WC predicts that Zr6ZnBi2 in P-62m has an E_f of -0.39 eV/atom.

PET-OMat-S (machine-learned potential) predicts that Hf3Fe in Pm-3n (remark: not the ground state) has an E_f of 0.14 eV/atom.

rev-vdW-DF2 predicts that Sn4S4SeTe3 in P3m1 has an E_f of -0.27 eV/atom.

SCAN predicts that Rb3AgNa2Li2Te4 in Fmm2 (remark: doubtful: it includes the strain energy of another functional's geometry) has an E_f of -0.94 eV/atom.

MACE-MPA-0 (machine-learned potential) gives CoAl2 in Fm-3m an E_f of -0.29 eV/atom.

HSE06 predicts that Fe2V2O7 in C2/c (remark: doubtful: it includes the strain energy of another functional's geometry) has an E_f of -2.14 eV/atom.

PBEsol gives Pd2CuAl4 in R-3m an E_f of -0.60 eV/atom.

r²SCAN predicts that HfPdAgAl in P-42m has an E_f of -0.47 eV/atom.

LDA gives Ge3AsO4F3 in R3 (remark: doubtful: it includes the strain energy of another functional's geometry) an E_f of -1.69 eV/atom.

PBEsol predicts that Be2Ag4SiGeS8 in Amm2 has an E_f of -0.46 eV/atom.

MS0 gives SrHfSe3 in I4/mcm an E_f of -1.62 eV/atom.

r²SCAN predicts that Y2CoIr2Rh in C2/m has an E_f of -0.67 eV/atom.

MACE-MPA-0 (machine-learned potential) predicts that SrO2 in Pa-3 has an E_f of -2.02 eV/atom. In the lab, SrO2 (tetragonal, I4/mmm) shows a formation enthalpy of -2.189 eV/atom (298 K).

PBEsol predicts that NaGaSbH in P6_3mc has an E_f of -0.23 eV/atom.

PBEsol predicts that Ca3MgB16 in Pm has an E_f of -0.29 eV/atom.

LDA gives ScAg4Sn in F-43m (remark: doubtful: it includes the strain energy of another functional's geometry) an E_f of -0.11 eV/atom.

r²SCAN gives NbRhCu2Ni2 in Imm2 an E_f of -0.18 eV/atom.

MACE-MPA-0 (machine-learned potential) gives Sc2Ge2Se7 in C2/m an E_f of -0.70 eV/atom.

RPA@r2SCAN predicts that CdPd2Ag in Fm-3m has an E_f of -0.32 eV/atom.

HSE06 predicts that Ba4SSe3 in R-3m (remark: doubtful: it includes the strain energy of another functional's geometry) has an E_f of -2.30 eV/atom.

PBEsol predicts that Ca2CuFeO3Se in P4/nmm has an E_f of -1.85 eV/atom.

optPBE-vdW gives CoCu3 in Cmmm (remark: doubtful: it includes the strain energy of another functional's geometry) an E_f of 0.14 eV/atom.

r²SCAN predicts that Ti2PtSiGe in I4/m has an E_f of -0.81 eV/atom.

r²SCAN predicts that InSbS3Se in P1 has an E_f of -0.34 eV/atom.

MS2 gives TaO2 in Fm-3m (remark: doubtful: it includes the strain energy of another functional's geometry) an E_f of -2.29 eV/atom.

LDA gives Hf2V6SiGe3 in C2 (remark: doubtful: it includes the strain energy of another functional's geometry) an E_f of -0.32 eV/atom.

rev-vdW-DF2 predicts that Li2TeS4 in I-42m has an E_f of -0.48 eV/atom.

optB88-vdW predicts that Zr3CrSi4C8 in P1 (remark: doubtful: it includes the strain energy of another functional's geometry) has an E_f of -0.02 eV/atom.

LDA gives HfZrAl4 in F-43m an E_f of -0.50 eV/atom.

MACE-MPA-0 (machine-learned potential) predicts that Zn2AlBiO6 in R3 has an E_f of -1.71 eV/atom.

r²SCAN gives Pb7S3Se3Te in R3m an E_f of -0.64 eV/atom.

LDA gives MgAl2GeN4 in I-42m an E_f of -1.28 eV/atom.